DFT results

Q: What does r²SCAN give for a Zn vacancy near the interface of amorphous HfO2 on amorphous InGaZn4O7 (2.2 Å into the amorphous InGaZn4O7 from interface 1) (remark: one site in one model; shallow levels aren't counted; the defect moves or rebonds away from this site; includes a wider rearrangement of the stack)?
A: The thermodynamically stable charge state with E_F at the valence band maximum of amorphous InGaZn4O7 is 1 e and the q(E_F = E_CBM), a-InGaZn4O7 is -2 e.

Q: What does HSE give for an O-vacancy complex with 2 N in place of 2 neighboring O, near the interface between amorphous Al2O3 and the amorphous InGaZn4O7 beneath it (0.1 Å deep in a-Al2O3, measured from interface 1) (remark: one site in one model; shallow levels aren't counted; the defect moves or rebonds away from this site; includes a wider rearrangement of the stack)?
A: The thermodynamically stable charge state with E_F at the valence band maximum of amorphous InGaZn4O7 is 4 e and the q(E_F = E_CBM), a-InGaZn4O7 is 0.00 e.